Computed values

With DFT-r2SCAN, we obtain for a pair made of a magnesium dopant on an aluminum site and a magnesium dopant on an aluminum site (Mg(Al)–Mg(Al)) in alpha-alumina (lowest-energy configuration for each charge state) (remark: the supercell may bias an open shell's anisotropy; not checked against measurements) a rate of change of formation energy with (001) in-plane biaxial tensile strain at charge 0 of -220 meV/%, a strain derivative of the defect formation energy for uniaxial stress along [100] (tensile strain positive), charge state 0, minimum over defect orientations of -108 meV/% and a strain derivative of the defect formation energy for uniaxial stress along [100] (tensile strain positive), charge state 0, maximum over defect orientations of -50 meV/%.
With DFT-r2SCAN, we obtain for a pair made of a magnesium dopant on a silicon site and a boron dopant on a silicon site (Mg(Si)–B(Si)) in low quartz (silica) (lowest-energy configuration for each charge state) (remark: the supercell may bias an open shell's anisotropy; not checked against measurements) a rate of change of formation energy with (001) in-plane biaxial tensile strain at charge 0 of -10 meV/%, a strain derivative of the defect formation energy for uniaxial stress along [100] (tensile strain positive), charge state 0, minimum over defect orientations of -50 meV/% and a strain derivative of the defect formation energy for uniaxial stress along [100] (tensile strain positive), charge state 0, maximum over defect orientations of 45 meV/%.
With HSEsol, we obtain for a pair made of a tantalum dopant on a hafnium site and a lutetium dopant on a hafnium site (Ta(Hf)–Lu(Hf)) in monoclinic hafnium oxide (lowest-energy configuration for each charge state) (remark: the supercell may bias an open shell's anisotropy; not checked against measurements) a slope of defect formation energy vs. (001) biaxial tensile strain, charge state +1, Fermi level at VBM of -27 meV/% and a linear coefficient of E_f(ε) for uniaxial stress in the [100] direction, ε > 0 in tension, charge state +1, ε_F at the VBM of 8 meV/%.